Simulation summary

crystal	space group	method	B$_{0}$ [GPa]
Cd4ZnS4Te	Imm2	Stillinger-Weber (force field)	63
LiBaBiI5Cl	P1	SevenNet-l3i5 (machine-learned potential)	12